Relaxed structures from a DFT study of these cases:
- a regular Si-Si bond with added F near the interface of SiO2 on relaxed Si0.5Ge0.5(001)
- a regular Si-Si bond near the interface of SiO2 on relaxed Si0.5Ge0.5(001)

They can include metastable forms and reference structures, such as a clean host or a free molecule. Learned potentials proposed many of the starting structures, and made any amorphous part.

A periodic cell (FGe47H4O72Si89, charge +1), relaxed in HSE06:
213
Lattice="11.1006 0 0 0 11.1006 0 0.0499 0.6202 30.3851" pbc="T T T"
O 10.405 5.582 0.146
O 10.937 0.374 0.337
O 5.36 9.205 0.408
Ge 6.623 1.186 0.502
Ge 1.66 7.344 0.468
O 3.526 10.97 0.458
Si 4.675 4.812 0.707
Si 6.597 6.319 0.741
Si 0.947 1.488 0.777
Si 9.913 10.288 0.806
Si 9.494 4.476 0.904
Si 5.838 8.325 1.702
Si 2.693 0.346 1.813
Ge 5.612 2.953 1.903
Si 2.825 5.769 1.868
Ge 0.096 8.586 1.925
Si 8.215 0.195 2.023
Ge 10.954 3.056 2.081
Si 8.172 5.673 2.326
Ge 4.205 7.218 3.208
Ge 4.106 1.622 3.277
Si 1.42 4.408 3.276
Ge 9.71 7.206 3.34
Si 6.963 9.783 3.274
Si 1.518 9.923 3.296
Ge 9.583 1.593 3.442
Si 6.912 4.186 3.539
Ge 5.515 0.108 4.624
Ge 0.021 0.147 4.688
Si 2.732 3.016 4.663
Ge 0.011 5.739 4.701
Ge 5.48 5.708 4.7
Si 2.844 8.562 4.69
Si 8.359 8.585 4.728
Si 8.311 2.943 4.906
Ge 6.955 7.157 6.032
Ge 6.927 1.481 6.137
Ge 1.414 1.589 6.087
Si 4.034 4.378 6.069
Si 9.713 4.365 6.138
Ge 1.437 7.152 6.074
Si 4.145 9.918 6.103
Si 9.71 9.914 6.128
Ge 5.437 2.961 7.393
Si 8.344 5.797 7.421
Si 2.784 0.166 7.488
Ge 0.034 3.003 7.517
Si 2.734 5.721 7.496
Ge 0.025 8.541 7.506
Ge 5.567 8.563 7.473
Si 8.327 11.22 7.533
Si 6.662 4.636 8.561
Ge 4.088 7.181 8.842
Ge 9.794 1.474 8.88
Ge 4.137 1.563 8.914
Si 1.437 4.341 8.912
Ge 9.697 7.114 8.908
Si 1.458 9.886 8.899
Si 6.988 9.865 8.908
F 7.613 3.64 9.656
Si 2.794 2.981 10.29
Ge 11.11 5.662 10.291
Ge 5.467 5.787 10.26
Si 2.788 8.535 10.3
Si 8.332 8.518 10.287
Ge 0.084 11.203 10.339
Ge 5.601 11.245 10.289
Si 8.693 2.627 10.616
Ge 1.492 1.571 11.725
Si 4.169 4.319 11.66
Ge 1.456 7.053 11.676
Ge 6.991 7.083 11.669
Si 9.709 9.84 11.668
Si 4.199 9.864 11.67
Ge 7.025 1.453 11.815
Si 9.823 4.29 11.799
Si 8.332 5.634 13.045
Ge 11.097 8.449 13.014
Ge 5.636 3.038 13.069
Si 2.802 5.618 13.091
Ge 5.566 8.478 13.094
Si 8.413 11.148 13.148
Si 2.884 11.238 13.051
Ge 0.123 2.962 13.206
Si 1.419 9.864 14.283
Ge 4.292 1.559 14.437
Ge 9.733 6.968 14.428
Ge 9.733 1.546 14.516
Si 6.968 4.424 14.535
Ge 4.094 7.068 14.479
Si 7.05 9.776 14.472
Si 1.52 4.306 14.623
Si 2.643 8.502 15.739
Si 8.348 3.014 15.829
Si 8.414 8.407 15.807
Ge 0.117 11.189 15.793
Ge 5.743 11.218 15.826
Si 2.879 2.841 15.923
Ge 0.078 5.714 15.989
Ge 5.537 5.815 15.971
Ge 3.775 10.234 16.873
Si 2.046 0.828 16.987
Si 10.214 9.385 16.969
Si 0.853 7.738 17.105
Si 7.151 1.544 17.174
Si 4.255 4.241 17.27
Si 6.979 7.273 17.296
Ge 9.85 4.128 17.356
H 10.84 3.046 17.812
O 8.381 0.9 18.073
O 7.647 6.135 18.231
O 6.401 8.418 18.323
H 3.971 9.846 18.332
Si 5.516 2.616 18.439
O 3.288 5.065 18.352
O 9.814 9.829 18.502
O 1.853 0.731 18.639
O 1.065 7.642 18.748
O 4.342 1.54 18.829
Si 8.817 5.429 19.089
Si 8.922 10.98 19.207
O 0.888 5.183 19.515
Si 2.903 1.546 19.568
O 2.243 3 19.599
Si 2.372 4.579 19.603
O 9.844 6.586 19.59
O 6.202 3.089 19.823
Si 0.34 6.673 19.825
Si 6.559 9.069 19.802
O 7.596 10.3 19.837
O 9.848 0.656 20.298
O 5.111 9.598 20.32
O 8.125 4.75 20.389
Si 6.684 4.192 20.883
O 5.558 5.349 20.924
O 7.067 7.955 20.875
O 2.98 4.999 21.023
O 3.157 1.036 21.059
O 3.907 7.409 21.101
O 0.664 7.123 21.331
Si 4.189 5.891 21.574
Si 4.32 8.901 21.561
Si 10.409 11.397 21.784
O 3.023 9.731 22.012
O 9.91 9.884 22.009
O 0.909 11.403 22.033
Si 2.505 11.254 22.234
O 6.833 3.455 22.294
Si 6.827 7.954 22.481
O 5.418 8.727 22.758
O 9.741 1.277 22.865
Si 0.521 6.893 22.921
O 6.808 6.45 23.045
O 4.168 5.777 23.183
O 10.989 5.455 23.278
O 8 8.68 23.265
Si 9.53 9.104 23.357
O 1.944 7.058 23.645
O 10.601 7.945 23.562
O 3.044 0.637 23.676
Si 6.505 3.039 23.815
O 5.11 2.251 23.925
Si 9.229 1.969 24.225
O 9.732 3.474 24.192
O 7.621 1.983 24.299
Si 3.186 6.323 24.352
Si 10.063 4.99 24.517
Si 7.12 5.912 24.544
O 9.569 10.023 24.644
Si 3.996 1.412 24.733
O 6.518 4.412 24.691
O 8.72 5.863 24.689
O 2.729 5.065 25.235
O 3.934 7.397 25.289
O 3.08 2.482 25.51
O 9.786 1.271 25.574
O 6.5 6.965 25.614
O 4.659 11.524 25.844
O 10.855 5.101 25.912
Si 10.128 10.829 25.88
O 0.628 10.63 26.024
Si 3.128 3.897 26.26
Si 5.163 7.574 26.322
O 5.229 9.131 26.768
O 4.559 4.172 26.954
Si 4.471 10.526 27.113
O 9.439 10.256 27.229
O 2.883 10.289 27.32
Si 1.41 10.902 27.415
O 2.098 3.863 27.477
Si 10.578 5.032 27.489
O 1.336 1.379 27.691
O 4.927 6.691 27.658
O 9.077 5.547 27.83
O 10.766 3.511 28.056
Si 5.117 5.147 28.106
O 0.536 6.034 28.207
Si 1.141 2.858 28.266
O 6.664 4.712 28.273
O 4.99 11.147 28.538
Si 10.127 9.7 28.577
O 0.59 10.16 28.598
O 10.172 8.104 28.734
Si 7.94 5.402 28.961
Si 0.125 7.052 29.393
O 4.375 4.994 29.538
O 7.416 6.799 29.643
H 7.387 2.331 29.65
O 1.554 2.843 29.823
O 9.306 10.318 29.819
O 8.547 4.455 30.148
Si 5.031 11.274 30.169
H 2.748 8.959 30.341

A periodic cell (FGe47H4O72Si89, charge +1), relaxed in HSE06:
213
Lattice="11.1006 0 0 0 11.1006 0 0.0499 0.6202 30.3851" pbc="T T T"
O 10.403 5.582 0.144
O 10.936 0.372 0.334
O 5.36 9.205 0.405
Ge 6.623 1.186 0.502
Ge 1.659 7.344 0.467
O 3.526 10.97 0.455
Si 4.674 4.812 0.706
Si 6.596 6.319 0.738
Si 0.945 1.486 0.774
Si 9.913 10.287 0.805
Si 9.492 4.475 0.9
Si 5.836 8.326 1.699
Si 2.692 0.346 1.811
Ge 5.612 2.955 1.903
Si 2.825 5.769 1.867
Ge 0.096 8.586 1.925
Si 8.215 0.194 2.023
Ge 10.951 3.055 2.076
Si 8.171 5.671 2.323
Ge 4.205 7.219 3.207
Ge 4.105 1.622 3.274
Si 1.416 4.408 3.27
Ge 9.708 7.204 3.336
Si 6.961 9.782 3.272
Si 1.517 9.924 3.295
Ge 9.583 1.593 3.441
Si 6.911 4.188 3.541
Ge 5.514 0.109 4.622
Ge 0.022 0.148 4.689
Si 2.728 3.017 4.656
Ge 0.009 5.739 4.698
Ge 5.479 5.711 4.703
Si 2.844 8.563 4.689
Si 8.356 8.581 4.725
Si 8.311 2.942 4.905
Ge 6.957 7.157 6.039
Ge 6.919 1.486 6.136
Ge 1.419 1.589 6.087
Si 4.025 4.379 6.06
Si 9.71 4.368 6.137
Ge 1.434 7.154 6.071
Si 4.146 9.919 6.102
Si 9.708 9.91 6.121
Ge 5.429 2.975 7.383
Si 8.336 5.789 7.427
Si 2.791 0.168 7.493
Ge 0.039 3.011 7.511
Si 2.731 5.724 7.492
Ge 0.023 8.541 7.505
Ge 5.566 8.567 7.476
Si 8.317 11.21 7.521
Si 6.671 4.614 8.58
Ge 9.817 1.444 8.843
Ge 4.084 7.184 8.84
Ge 4.15 1.569 8.914
Si 1.442 4.341 8.913
Ge 9.695 7.112 8.903
Si 1.466 9.879 8.896
Si 6.988 9.867 8.916
F 7.521 3.629 9.655
Ge 5.462 5.792 10.248
Si 2.801 2.981 10.29
Ge 11.116 5.668 10.286
Si 2.794 8.537 10.301
Si 8.334 8.515 10.287
Ge 0.095 11.192 10.336
Ge 5.62 11.263 10.308
Ge 8.768 2.515 10.721
Ge 1.494 1.575 11.724
Si 4.18 4.317 11.657
Ge 1.461 7.056 11.678
Ge 6.986 7.082 11.665
Si 9.701 9.844 11.666
Si 4.204 9.869 11.67
Si 6.994 1.418 11.849
Si 9.849 4.323 11.827
Ge 11.095 8.453 13.014
Ge 5.654 3.019 13.052
Si 2.809 5.614 13.091
Si 8.328 5.642 13.052
Ge 5.566 8.478 13.095
Si 2.885 11.238 13.052
Si 8.389 11.151 13.144
Ge 0.137 2.968 13.22
Si 1.419 9.863 14.283
Ge 4.297 1.558 14.435
Ge 9.735 6.972 14.433
Ge 9.728 1.547 14.51
Si 6.97 4.414 14.531
Ge 4.095 7.066 14.48
Si 7.047 9.769 14.481
Si 1.534 4.31 14.634
Si 2.644 8.5 15.739
Si 8.35 3.013 15.832
Si 8.417 8.406 15.815
Ge 0.115 11.189 15.789
Ge 5.742 11.216 15.83
Si 2.891 2.841 15.927
Ge 0.081 5.715 15.992
Ge 5.54 5.81 15.968
Ge 3.772 10.233 16.875
Si 2.044 0.83 16.983
Si 10.217 9.387 16.972
Si 0.854 7.74 17.107
Si 7.152 1.542 17.177
Si 4.263 4.241 17.276
Si 6.98 7.267 17.297
Ge 9.854 4.126 17.358
H 10.844 3.044 17.812
O 8.383 0.898 18.075
O 7.647 6.129 18.233
O 6.399 8.41 18.324
H 3.965 9.847 18.334
Si 5.52 2.614 18.445
O 3.292 5.066 18.353
O 9.821 9.831 18.506
O 1.852 0.734 18.636
O 1.066 7.644 18.75
O 4.343 1.539 18.83
Si 8.819 5.425 19.091
Si 8.924 10.979 19.209
O 0.89 5.184 19.516
Si 2.902 1.546 19.567
O 2.244 3.001 19.599
Si 2.374 4.58 19.604
O 9.844 6.584 19.59
O 6.205 3.081 19.831
Si 0.34 6.674 19.827
Si 6.56 9.064 19.802
O 7.598 10.295 19.835
O 9.846 0.657 20.301
O 5.112 9.596 20.32
O 8.127 4.747 20.391
Si 6.687 4.189 20.887
O 5.559 5.343 20.925
O 7.068 7.952 20.876
O 2.982 4.998 21.025
O 3.154 1.034 21.057
O 3.911 7.406 21.103
O 0.663 7.125 21.332
Si 4.192 5.888 21.576
Si 4.322 8.899 21.562
Si 10.409 11.397 21.787
O 3.024 9.729 22.012
O 9.906 9.885 22.011
O 0.909 11.399 22.035
Si 2.505 11.252 22.233
O 6.839 3.455 22.299
Si 6.828 7.952 22.482
O 5.421 8.728 22.759
O 9.744 1.279 22.867
Si 0.522 6.895 22.922
O 6.805 6.447 23.047
O 4.169 5.774 23.185
O 10.987 5.459 23.278
O 8.002 8.672 23.267
Si 9.53 9.104 23.359
O 1.946 7.057 23.644
O 10.607 7.95 23.566
O 3.046 0.636 23.674
Si 6.508 3.038 23.819
O 5.113 2.249 23.926
Si 9.231 1.97 24.228
O 9.731 3.476 24.193
O 7.623 1.982 24.304
Si 3.187 6.322 24.352
Si 10.063 4.992 24.517
Si 7.119 5.911 24.546
O 9.563 10.027 24.644
Si 3.997 1.411 24.732
O 6.519 4.41 24.695
O 8.719 5.865 24.689
O 2.728 5.065 25.235
O 3.934 7.397 25.288
O 3.08 2.481 25.507
O 9.79 1.273 25.576
O 6.499 6.965 25.615
O 4.659 11.523 25.843
O 10.856 5.104 25.911
Si 10.128 10.829 25.88
O 0.628 10.624 26.022
Si 3.127 3.896 26.259
Si 5.162 7.574 26.322
O 5.228 9.13 26.768
O 4.557 4.171 26.953
Si 4.471 10.525 27.113
O 9.438 10.257 27.229
O 2.882 10.289 27.319
Si 1.409 10.9 27.413
O 2.097 3.861 27.474
Si 10.578 5.032 27.488
O 1.332 1.377 27.686
O 4.923 6.69 27.657
O 9.077 5.549 27.826
O 10.764 3.511 28.053
Si 5.116 5.146 28.105
O 0.537 6.033 28.207
Si 1.138 2.857 28.263
O 6.663 4.714 28.268
O 4.991 11.148 28.536
Si 10.126 9.7 28.576
O 0.589 10.159 28.597
O 10.172 8.103 28.731
Si 7.939 5.403 28.957
Si 0.125 7.052 29.392
O 4.375 4.991 29.537
H 7.387 2.331 29.65
O 7.414 6.8 29.64
O 1.552 2.84 29.819
O 9.306 10.315 29.819
O 8.546 4.455 30.143
Si 5.031 11.275 30.168
H 2.746 8.96 30.338

A periodic cell (FGe47H4O72Si89, net moment 1 μB), relaxed in HSE06:
213
Lattice="11.1006 0 0 0 11.1006 0 0.0499 0.6202 30.3851" pbc="T T T"
O 10.397 5.572 0.132
O 10.941 0.369 0.324
O 5.36 9.201 0.398
Ge 6.622 1.19 0.505
Ge 1.659 7.343 0.474
O 3.521 10.966 0.45
Si 4.676 4.811 0.711
Si 6.596 6.319 0.742
Si 0.945 1.484 0.78
Si 9.915 10.288 0.809
Si 9.489 4.468 0.901
Si 5.834 8.326 1.701
Si 2.693 0.343 1.814
Ge 5.609 2.954 1.91
Si 2.825 5.767 1.869
Ge 0.093 8.585 1.93
Si 8.216 0.199 2.022
Ge 10.946 3.051 2.078
Si 8.172 5.668 2.322
Ge 4.204 7.219 3.208
Ge 4.106 1.614 3.278
Si 1.414 4.403 3.268
Ge 9.711 7.197 3.34
Si 6.965 9.783 3.268
Si 1.516 9.924 3.299
Ge 9.581 1.593 3.451
Si 6.91 4.19 3.545
Ge 5.521 0.105 4.626
Ge 0.022 0.148 4.697
Si 2.723 3.01 4.652
Ge 0.012 5.732 4.703
Ge 5.478 5.714 4.708
Si 2.843 8.562 4.693
Si 8.36 8.583 4.72
Si 8.306 2.943 4.914
Ge 6.957 7.171 6.034
Ge 6.91 1.489 6.145
Ge 1.415 1.592 6.096
Si 4.012 4.377 6.053
Si 9.706 4.373 6.145
Ge 1.434 7.151 6.077
Si 4.147 9.916 6.105
Si 9.705 9.909 6.126
Ge 5.412 2.985 7.377
Si 8.323 5.803 7.417
Si 2.792 0.162 7.491
Ge 0.019 2.999 7.519
Si 2.731 5.718 7.499
Ge 0.025 8.539 7.508
Ge 5.566 8.565 7.487
Si 8.324 11.22 7.521
Si 6.74 4.54 8.595
Ge 9.811 1.438 8.861
Ge 4.143 1.57 8.909
Si 1.429 4.337 8.912
Ge 4.134 7.128 8.856
Ge 9.691 7.112 8.9
Si 1.503 9.844 8.893
Si 6.99 9.878 8.915
F 7.681 3.492 9.414
Si 2.79 2.978 10.29
Ge 5.523 5.725 10.258
Ge 11.101 5.665 10.291
Si 2.829 8.499 10.296
Si 8.336 8.523 10.287
Ge 0.115 11.17 10.3
Ge 5.614 11.275 10.309
Ge 8.964 2.315 10.941
Ge 1.463 1.579 11.718
Si 4.164 4.318 11.662
Ge 1.451 7.058 11.674
Ge 6.985 7.091 11.669
Si 4.202 9.873 11.665
Si 9.694 9.875 11.656
Si 6.966 1.457 11.834
Si 9.815 4.331 11.818
Ge 11.079 8.468 13
Si 2.873 11.248 13.039
Ge 5.625 3.022 13.056
Si 2.798 5.622 13.092
Si 8.329 5.661 13.055
Ge 5.566 8.492 13.094
Si 8.357 11.178 13.122
Ge 0.129 3.008 13.215
Si 1.411 9.87 14.273
Ge 4.285 1.556 14.439
Ge 9.736 6.984 14.436
Ge 9.72 1.561 14.483
Si 6.96 4.421 14.521
Ge 4.091 7.076 14.471
Si 7.058 9.772 14.483
Si 1.542 4.31 14.647
Si 2.637 8.508 15.731
Si 8.342 3.016 15.82
Si 8.418 8.41 15.825
Ge 0.104 11.204 15.775
Ge 5.737 11.212 15.828
Si 2.892 2.843 15.939
Ge 0.086 5.724 15.989
Ge 5.537 5.817 15.962
Ge 3.763 10.239 16.873
Si 2.034 0.834 16.983
Si 10.218 9.399 16.968
Si 0.85 7.749 17.104
Si 7.146 1.547 17.168
Ge 9.844 4.136 17.342
Si 4.266 4.247 17.276
Si 6.978 7.269 17.295
H 10.829 3.059 17.82
O 8.371 0.911 18.086
O 7.629 6.138 18.255
O 6.394 8.415 18.329
H 3.948 9.846 18.333
Si 5.519 2.62 18.44
O 3.294 5.064 18.364
O 9.828 9.848 18.509
O 1.844 0.739 18.642
O 4.341 1.548 18.837
O 1.063 7.65 18.753
Si 8.816 5.426 19.083
Si 8.922 10.988 19.205
O 0.889 5.186 19.525
Si 2.899 1.549 19.565
O 2.239 3.002 19.623
Si 2.373 4.581 19.608
O 9.84 6.584 19.597
O 6.204 3.076 19.836
Si 0.336 6.677 19.822
Si 6.562 9.069 19.8
O 7.604 10.294 19.843
O 9.842 0.664 20.308
O 5.118 9.604 20.33
O 8.131 4.745 20.392
Si 6.691 4.187 20.881
O 5.562 5.342 20.931
O 7.066 7.956 20.881
O 2.979 5.005 21.032
O 3.153 1.03 21.057
O 3.917 7.41 21.109
O 0.658 7.128 21.332
Si 4.194 5.889 21.576
Si 4.326 8.904 21.565
Si 10.408 11.398 21.786
O 3.026 9.728 22.02
O 9.908 9.886 22.013
O 0.908 11.398 22.042
Si 2.506 11.252 22.232
O 6.843 3.459 22.3
Si 6.828 7.955 22.483
O 5.422 8.731 22.767
O 9.745 1.277 22.873
Si 0.519 6.895 22.919
O 6.806 6.451 23.05
O 4.17 5.776 23.187
O 10.983 5.459 23.279
O 8.003 8.673 23.272
Si 9.531 9.104 23.36
O 1.943 7.054 23.645
O 10.606 7.949 23.569
O 3.045 0.639 23.675
Si 6.508 3.041 23.816
O 5.112 2.254 23.925
Si 9.229 1.97 24.23
O 9.726 3.477 24.195
O 7.62 1.982 24.305
Si 3.185 6.321 24.351
Si 10.061 4.993 24.519
Si 7.118 5.914 24.547
O 9.566 10.028 24.644
Si 3.997 1.413 24.732
O 6.521 4.412 24.696
O 8.718 5.867 24.693
O 2.727 5.064 25.235
O 3.93 7.398 25.289
O 3.081 2.483 25.509
O 9.785 1.274 25.579
O 6.496 6.966 25.616
O 4.663 11.526 25.841
O 10.856 5.102 25.911
Si 10.128 10.83 25.881
O 0.628 10.631 26.019
Si 3.128 3.898 26.261
Si 5.158 7.575 26.323
O 5.226 9.132 26.764
O 4.558 4.175 26.951
Si 4.473 10.53 27.114
O 9.44 10.255 27.229
O 2.883 10.294 27.311
Si 1.41 10.905 27.412
O 2.098 3.861 27.476
Si 10.578 5.035 27.49
O 1.332 1.381 27.683
O 4.919 6.692 27.657
O 9.077 5.55 27.824
O 10.766 3.514 28.053
Si 5.117 5.148 28.107
O 0.539 6.038 28.202
Si 1.139 2.858 28.269
O 6.666 4.719 28.257
O 4.99 11.15 28.535
Si 10.129 9.699 28.58
O 0.592 10.16 28.591
O 10.177 8.103 28.728
Si 7.939 5.404 28.958
Si 0.129 7.051 29.396
O 4.379 4.989 29.537
H 7.373 2.327 29.641
O 7.412 6.8 29.637
O 1.554 2.839 29.821
O 9.308 10.317 29.818
O 8.543 4.451 30.137
Si 5.031 11.275 30.173
H 2.74 8.953 30.325

A periodic cell (FGe47H4O72Si89, net moment 1 μB), relaxed in HSE06:
213
Lattice="11.1006 0 0 0 11.1006 0 0.0499 0.6202 30.3851" pbc="T T T"
O 10.405 5.568 0.127
O 10.948 0.365 0.325
O 5.363 9.193 0.398
Ge 6.625 1.187 0.5
Ge 1.669 7.339 0.475
O 3.527 10.962 0.454
Si 4.686 4.806 0.714
Si 6.606 6.314 0.745
Si 0.954 1.478 0.783
Si 9.922 10.285 0.81
Si 9.498 4.467 0.902
Si 5.842 8.319 1.702
Si 2.701 0.337 1.82
Ge 5.616 2.947 1.913
Si 2.838 5.764 1.87
Ge 0.102 8.581 1.931
Si 8.221 0.2 2.015
Ge 10.956 3.05 2.078
Si 8.183 5.666 2.328
Ge 4.218 7.208 3.217
Ge 4.108 1.613 3.284
Si 1.424 4.403 3.267
Ge 9.718 7.201 3.345
Si 6.968 9.786 3.257
Si 1.526 9.916 3.304
Ge 9.587 1.589 3.447
Si 6.92 4.182 3.545
Ge 5.521 11.193 4.622
Ge 0.029 0.144 4.695
Si 2.736 3.022 4.657
Ge 0.023 5.731 4.701
Ge 5.494 5.7 4.72
Si 2.851 8.552 4.699
Si 8.363 8.598 4.711
Si 8.316 2.935 4.915
Ge 6.991 7.154 6.028
Ge 6.935 1.451 6.135
Ge 1.427 1.587 6.087
Si 4.056 4.351 6.081
Si 9.732 4.359 6.139
Ge 1.452 7.133 6.087
Si 4.157 9.903 6.114
Si 9.72 9.905 6.128
Ge 5.455 2.922 7.39
Si 8.357 5.778 7.411
Si 2.787 0.158 7.49
Ge 0.039 2.991 7.519
Si 2.766 5.71 7.507
Ge 0.029 8.528 7.508
Ge 5.576 8.533 7.479
Si 8.34 11.209 7.534
Si 6.437 4.851 8.334
Ge 9.762 1.502 8.891
Ge 4.14 1.555 8.913
Si 1.441 4.34 8.91
Ge 9.692 7.102 8.901
Ge 4.092 7.176 8.878
Si 1.439 9.898 8.899
Si 6.985 9.86 8.906
F 7.583 3.713 9.714
Si 2.799 2.982 10.29
Ge 11.107 5.66 10.291
Ge 5.465 5.774 10.291
Si 8.327 8.509 10.286
Si 2.773 8.554 10.301
Ge 0.056 11.222 10.326
Ge 5.6 11.243 10.293
Si 8.605 2.716 10.556
Ge 1.485 1.571 11.716
Si 4.16 4.321 11.678
Ge 1.451 7.057 11.672
Ge 6.983 7.082 11.68
Si 9.701 9.841 11.66
Si 4.192 9.869 11.672
Ge 7.03 1.463 11.801
Si 9.815 4.284 11.793
Si 8.336 5.637 13.045
Ge 11.091 8.453 13.009
Ge 5.631 3.031 13.067
Si 2.789 5.619 13.095
Ge 5.564 8.487 13.094
Si 2.878 11.242 13.05
Si 8.405 11.153 13.137
Ge 0.119 2.967 13.197
Si 1.414 9.865 14.281
Ge 4.284 1.565 14.44
Ge 9.726 6.977 14.429
Ge 9.73 1.547 14.506
Si 6.963 4.424 14.528
Ge 4.089 7.072 14.474
Si 7.043 9.787 14.472
Si 1.507 4.309 14.624
Si 2.638 8.503 15.738
Si 8.342 3.013 15.823
Si 8.408 8.415 15.808
Ge 0.112 11.192 15.79
Ge 5.734 11.222 15.83
Si 2.87 2.847 15.926
Ge 0.069 5.72 15.988
Ge 5.534 5.818 15.966
Ge 3.767 10.236 16.876
Si 2.039 0.831 16.986
Si 10.212 9.388 16.967
Si 0.847 7.74 17.104
Si 7.147 1.546 17.172
Ge 9.841 4.131 17.348
Si 4.251 4.245 17.267
Si 6.973 7.277 17.292
H 10.831 3.058 17.823
O 8.371 0.905 18.086
O 7.64 6.148 18.243
O 6.394 8.42 18.328
H 3.955 9.849 18.337
Si 5.513 2.621 18.432
O 3.291 5.063 18.366
O 9.814 9.833 18.506
O 1.847 0.737 18.644
O 4.341 1.544 18.834
O 1.061 7.643 18.753
Si 8.813 5.429 19.082
Si 8.92 10.981 19.206
O 0.888 5.182 19.528
Si 2.902 1.546 19.568
O 2.242 3 19.623
Si 2.372 4.578 19.611
O 9.84 6.582 19.6
O 6.192 3.089 19.826
Si 0.336 6.673 19.826
Si 6.56 9.069 19.803
O 7.601 10.296 19.849
O 9.848 0.655 20.303
O 5.115 9.602 20.332
O 8.123 4.749 20.387
Si 6.684 4.191 20.879
O 5.558 5.349 20.932
O 7.065 7.953 20.878
O 2.977 5.003 21.035
O 3.16 1.028 21.058
O 3.91 7.41 21.11
O 0.66 7.125 21.335
Si 4.19 5.891 21.579
Si 4.325 8.901 21.569
Si 10.412 11.395 21.785
O 3.027 9.728 22.024
O 9.914 9.883 22.014
O 0.912 11.399 22.038
Si 2.509 11.252 22.235
O 6.837 3.455 22.293
Si 6.83 7.951 22.483
O 5.423 8.725 22.767
O 9.748 1.275 22.868
Si 0.521 6.893 22.922
O 6.813 6.447 23.048
O 4.171 5.777 23.189
O 10.986 5.456 23.281
O 8.005 8.673 23.267
Si 9.533 9.102 23.361
O 1.945 7.053 23.647
O 10.607 7.947 23.571
O 3.046 0.64 23.678
Si 6.509 3.038 23.811
O 5.114 2.249 23.922
Si 9.231 1.967 24.226
O 9.727 3.474 24.191
O 7.622 1.978 24.296
Si 3.187 6.321 24.356
Si 10.064 4.989 24.522
Si 7.122 5.91 24.547
O 9.564 10.026 24.646
Si 4.001 1.412 24.735
O 6.524 4.408 24.691
O 8.721 5.864 24.696
O 2.729 5.063 25.239
O 3.932 7.397 25.292
O 3.088 2.484 25.51
O 9.786 1.271 25.576
O 6.498 6.963 25.613
O 4.668 11.525 25.842
O 10.86 5.092 25.913
Si 10.129 10.828 25.882
O 0.63 10.63 26.016
Si 3.134 3.898 26.265
Si 5.162 7.573 26.325
O 5.232 9.131 26.763
O 4.566 4.176 26.951
Si 4.477 10.527 27.115
O 9.444 10.254 27.23
O 2.886 10.29 27.305
Si 1.414 10.903 27.409
O 2.107 3.859 27.482
Si 10.586 5.031 27.494
O 1.338 1.38 27.678
O 4.925 6.691 27.658
O 9.085 5.546 27.827
O 10.776 3.511 28.059
Si 5.126 5.146 28.109
O 0.548 6.036 28.198
Si 1.148 2.854 28.273
O 6.675 4.719 28.255
O 4.991 11.145 28.537
Si 10.136 9.696 28.58
O 0.598 10.159 28.589
O 10.186 8.1 28.724
Si 7.947 5.402 28.961
Si 0.138 7.049 29.395
O 4.389 4.985 29.538
H 7.364 2.331 29.632
O 7.421 6.797 29.639
O 1.566 2.829 29.823
O 9.316 10.312 29.819
O 8.549 4.449 30.141
Si 5.036 11.268 30.176
H 2.749 8.95 30.323
